Simulation summary

With r2SCAN, we obtain for orthorhombic TlInCdGeSe4 (I222, no. 23) a volume per atom of 28 Å³/atom.
With PBEsol+D3, we obtain for monoclinic Zn2PbGeAs4 (C2, no. 5) a volume per atom of 24 Å³/atom.
With PBEsol, we obtain for tetragonal CsRbCu2F6 (I422, no. 97) a volume per atom of 15 Å³/atom.
With HSE06, we obtain for Hf4NbVGe4 (P4/m) a volume per atom of 18 Å³/atom.
With MACE-MPA-0 (machine-learned potential), we obtain for orthorhombic Sr2GeO4 (Fddd, no. 70) a volume per atom of 17 Å³/atom.
Calculations on Hf2Zr3C2N3 (I4/mmm) with r2SCAN yield a volume per atom of 12 Å³/atom.
Calculations on Sn2O3 (R-3) with vdW-DF yield a volume per atom of 18 Å³/atom.
With PBEsol, we obtain for monoclinic Sr2ZnPBi (P2_1/m, no. 11) a volume per atom of 30 Å³/atom.
With HSE06, we obtain for tetragonal V2MoSi (P4_2/mmc, no. 131) a volume per atom of 13 Å³/atom.
Calculations on tetragonal AgAuSn2Sb2 (P-4m2, no. 115) with MACE-MPA-0 (machine-learned potential) yield a volume per atom of 27 Å³/atom.
With PET-OMat-S (machine-learned potential), we obtain for orthorhombic Ir3Rh3Pt2Al8 (Fmm2, no. 42) a volume per atom of 14 Å³/atom.
With rev-vdW-DF2, we obtain for monoclinic PdNb2S6 (C2/m, no. 12) a volume per atom of 19 Å³/atom.